Computed values

Within HSE06 ΔSCF on r2SCAN+rVV10 geometries, a B atom (bonded to 3 F, and to O of the surface) of intact adsorbed BF3 on Si(100)-(2×1), with one OH and one H on each dimer, and every OH on the same side of the row (coverage 0.85 per nm²) (remark: its lab check passed, but had no case like this) is found to have a core-level B 1s binding energy (from the vacuum level of the adsorbate-free surface, calibrated to one measured line) of 198.98 eV. Within r2SCAN+rVV10, a bilayer of MoSSe (S-Mo-Se from the bottom) on MoSe2 with its upper layer shifted 5/6 of the cell's long diagonal from AbA AbA stacking (sites lettered from the bottom, anions in capitals, strained to a common lattice, AbA BcB is at 1/3) (remark: not checked against measurements) is found to have an energy relative to AbA BcB stacking of 49.58 meV per unit cell, an interlayer spacing between the facing atomic planes of 3.523 Å and an electrostatic potential step (vacuum above minus below) of 671.4 mV. Within RPBE//r2SCAN+rVV10, the etch step *OH + *OH → *O + H2O(g) (H2O forming from OH and a neighbouring OH; once the site has reacted with 2 HBr) on pristine monoclinic HfO2(001) (in-plane supercell area: 1.06 nm2) (remark: not checked against measurements; the product is barely a minimum; the surface is metastable, as it has a lower form) is found to have a desorption energy of the gaseous product of -0.15 eV. gaseous Al(SiMe3)Cl2 (name: dichloro(trimethylsilyl)aluminium) was studied in ωB97X-D3(BJ), where its Al-Si distance equals 2.427 Å, its Al-Cl distance (center to ligand) equals 2.099 Å, its Cl-Al-Cl angle equals 115 degrees, its smallest Cl-Al-Si angle equals 122 degrees and its largest Cl-Al-Si angle equals 123 degrees. the gas-phase reaction SiF4(PH3) → SiF4 + PH3 was studied in ωB97M-V//PBE0-D3(BJ) (remark: not checked against measurements; a ligand is only loosely held), where its bond dissociation enthalpy at 298 K equals 4.0 kJ/mol, its Gibbs energy of reaction at 298 K and 1 bar equals -24 kJ/mol, its Gibbs energy of reaction at 500 K and 1 bar equals -46 kJ/mol and its Gibbs energy of reaction at 700 K and 1 bar equals -69 kJ/mol. the aqueous oxidation of the Si-H bond of SiH(SiH3)2-H (a cluster model of silicon) by H2O2 with NH3 (microsolvated by 3 additional waters, 1 M etchant with its components preassociated, oxidation via a stepwise route) was studied in PBE0-D3(BJ)/SMD//B3LYP-D4 (remark: this method missed its lab check), where its Gibbs energy barrier at 25 °C (largest rise from the reactants or any minimum reached first) equals 96.0 kJ/mol and its log10 of the Eyring rate per bond in s⁻¹ (25 °C, 1 mol/L of preassociated etchant) equals -4.0. Within r²SCAN, a Ti atom (bonded to 3 N at 2.06 to 2.08 Å and 3 O at 2.12 to 2.33 Å; in the electrode's outer plane that the polarization points away from) in a stack of orthorhombic Hf0.5Zr0.5O2 thin film between (111)-oriented TiN electrodes, with 5.6 additional oxygen atoms per square nanometer (remark: one small model of the interface; the oxide has a head-to-head domain wall) is found to have a Bader charge of Ti (ground state) of 1.81 e. Within RPBE, H migration by the interstitial mechanism in Ta in Im-3m (path: the lowest for long-range travel) is found to have a migration barrier of 0.18 eV. The point defect B_i in 4H-SiC in P6_3mc (μ_tot(q = 0) = 1 μB, μ_tot(q = -1) = 0 μB) was studied in HISS + one-dimensional multiphonon theory with HSE06 coupling (remark: one charge is never the lowest (negative U); such values missed their lab check badly, and real capture can be far faster), where its direct multiphonon capture cross-section at 300 K (electron capture at charge 0) equals 1e-14 cm². Within GGA-PBEsol, orthorhombic Ca2ZrO4 in Pbca is found to have a static dielectric constant (at 0 K) of 22. Within transition-state theory on HSE06-D3(BJ)//r2SCAN+rVV10 with a CCSD(T) cluster correction, the reaction GeH3SiH3(g) + H* → GeH3* + SiH4(g) (exchange with a surface group; the molecule's Ge atom gives one of its own H atoms to the leaving group, and takes the surface's) at a surface Ge atom next to Ge on H-terminated Si(001)-(2×1) (computational cell spanning 2.36 nm^2) (remark: not checked against measurements) is found to have a log10 of the rate constant of crossing the barrier in s⁻¹ (from the adsorbed state, 800 °C) of 5.5 and a log10 of the rate constant of crossing the barrier in s⁻¹ (from the adsorbed state, 1000 °C) of 6.8. the reaction TiHCpCl2* → TiCpCl2* + H* on Al-terminated Al3Ti(110) was studied in optB88-vdW//rev-vdW-DF2 (remark: the same calculation in rev-vdW-DF2 missed its lab check), where its activation barrier from the adsorbed reactant equals 0.55 eV.